Formula & System & Functional & Remark & Shortest P-Ru distance from the solute [Å] & Shortest P-Si distance from the solute [Å] & Shortest P-Al distance from the solute [Å] & Bader charge of the P solute [e] & Voronoi volume of the P solute [Å³] \\
\hline
P on the Al site at the coincidence interface between RuAl(110) and Si-terminated 3C-SiC(111) & most stable site, one solute atom per 1.64 nm², matched at 13:20 surface cells, rotated by 16.1°, SiC strained by 0.8% and -1.3% & r2SCAN meta-GGA & an idealized interface, with no sites tried inside the SiC; the host has moments that may be an artifact & 2.37 & 2.46 & 2.94 & -0.63 & 13.0 \\